Calculated properties

* Pd2 Pt5 Sc1 (No. 12): DFT-r2SCAN lattice constant a 5.582 Å, unit-cell parameter b 5.581 Å, cell length c 8.407 Å
* As1 Bi1 S3 (No. 62): DFT-PBEsol (remark: doubtful) hole conductivity effective mass (directional harmonic mean) 0.424 mₑ